Calculated properties

At the DFT-HSE06 level, Cu2IrS4 (space group Imma) shows a calculated band gap of 0.0 eV.